1. SnNi6Te2 in I4mm: DFT (r2SCAN) mean net atomic charge of Ni from Bader analysis -0.06 e, mean net atomic charge of Sn from Bader analysis 0.53 e, mean net atomic charge of Te from Bader analysis -0.07 e